Calculated properties

Compound  Space group  Case  Theory  Remark  Result  observed
TaPt2  Immm  neutral H interstitial defect, supercell of 27 atoms  AM05  -  electronic DOS in a window of about ±0.4 eV centered on the Fermi energy 0.494 states/eV per atom  -
B2NP  P-4m2  (100)-oriented surface, 10.1 Å slab  HSE06 hybrid DFT  -  electron affinity χ 4.63 eV  -
SrCaNi3  P3m1  (11-20) surface, 4.0 Å film  WC  -  electronic DOS in a window of about ±0.2 eV centered on the Fermi energy 1.208 states/eV per atom  -
Zn2TiO4  Imma  Li atom occupying a Zn lattice site (4-fold site), 1 out of 8  DFT (PBEsol)  doubtful  total magnetization of the cell 0.116 Bohr magnetons; maximum site-projected spin moment 0.018 Bohr magnetons  -
HfSn3S4Se4  Cm  2D sheet, 1L  HSEsol+SOC  -  electron affinity χ 5.68 eV  -
BaAg2Bi2  P4/nmm  (100)-oriented surface, 4.9 Å slab  HSE12s  doubtful  electronic DOS in a window of about ±0.2 eV centered on the Fermi energy 0.234 states/eV per atom  -
GeTe  R-3m  -  MS1  -  calculated bandgap energy 0.00 eV  GeTe (amorphous): optical gap 0.7 eV (298 K, Tauc gap)
PtCuZn3Sn2  P63/mmc  Bi atom occupying a Sn lattice site, 1 out of 12  DFT (PBEsol)  -  electronic DOS in a window of about ±0.4 eV centered on the Fermi energy 0.278 states/eV per atom  -
SrCuZn  P-62m  -  HSE06 hybrid DFT  -  calculated bandgap energy 0.00 eV  -
Sn8Si7C  Cm  neutral Sn interstitial, 48-atom cell  r2SCAN meta-GGA  -  calculated highest occupied to lowest unoccupied eigenvalue gap 0.000 eV  -
VMo3Ga2C2  P3m1  neutral C-on-Ga antisite (next to 6 Ga and 6 Mo), 32-atom cell  HSE06 hybrid DFT  -  electronic DOS in a window of about ±0.4 eV centered on the Fermi energy 0.412 states/eV per atom  -
NiAu3  I4/mmm  Pd atom occupying an Au lattice site (site 3 of 3), 8.33% Pd doping  r2SCAN+rVV10  doubtful  total magnetization of the cell 0.009 Bohr magnetons; maximum site-projected spin moment 0.857 Bohr magnetons  -
Y2Mo2Ge2C  C2/m  -  DFT (PBEsol)  -  E_f -0.62 eV/atom  -
RuCu2Al6  P-3m1  -  DFT (PBEsol)  -  volume per atom 16.0 Å3/atom  -
CaCoF4  I41/a  -  CHGNet 0.3.0 (machine-learned potential)  -  volume per atom 13.3 Å3/atom  -
NiSe2  -  Br atom occupying a Se lattice site in a sheet, 5.56% Br doping  DFT (PBEsol)  -  total magnetization of the cell 1 Bohr magnetons; maximum site-projected spin moment 0.200 Bohr magnetons  -
ScMnPt2  I4/mmm  -  vdW-DF  -  net spin moment 1.06 μB/atom  -
ordered Sc7Hf0.5Ti0.5  Amm2  neutral missing Sc atom (site 1 of 7), supercell of 32 atoms  WC  -  electronic DOS in a window of about ±0.4 eV centered on the Fermi energy 1.671 states/eV per atom  -
CaZnGe  P-62m  (10-10)-oriented surface, 6.0 Å slab  DFT-LDA  doubtful: it includes the strain energy of another functional's geometry  E_surf 1.28 J m-2  -
Ta4Nb2TiC7  Cm  neutral C vacancy (site 7 of 7), 42-atom cell  DFT (PBEsol)  -  electronic DOS in a window of about ±0.4 eV centered on the Fermi energy 0.346 states/eV per atom  -
Ti4C3Bi  P63/mmc  As atom occupying a Bi lattice site, 12.5% As doping  r2SCAN meta-GGA  -  electronic DOS in a window of about ±0.4 eV centered on the Fermi energy 0.449 states/eV per atom  -
CrFeSi  F-43m  (110)-oriented surface, 16.8 Å slab  DFT-LDA  doubtful: it includes the strain energy of another functional's geometry  E_surf 3.14 J m-2  -
Ta5Nb2Ni6  -  (10-11) slab, ~8 Å thick, indexed on the ordered crystal's axes  DFT-LDA  -  vacuum work function 4.55 eV  -
Fe3Ge  Pm-3m  Sn substituting for Fe, 16.7% Sn  HSEsol  -  electronic DOS in a window of about ±0.4 eV centered on the Fermi energy 0.296 states/eV per atom; spin polarization near EF -26.75 %; total magnetization of the cell 11.92 Bohr magnetons; maximum site-projected spin moment 3.012 Bohr magnetons  -